Rb₂TeCl₄ (P4/mmm, No. 123) by HSE06 with spin-orbit coupling -> calculated band gap 2.40 eV
CdHfN₂ (P3m1, No. 156), (101̄2) surface plane by r2SCAN (remark: may be polar) -> surface energy γ 1.37 J/m2
Au₄Sn (C2/m, No. 12) by r2SCAN+rVV10 -> bulk elastic modulus 130 GPa
Bi3InO7 (C2221) by HSE06 -> calculated min. direct gap 0.53 eV, calculated Eg (with SOC) 0.41 eV, D_calc 8.97 g/cm^3, decomposition energy (negative if stable) 126 meV/atom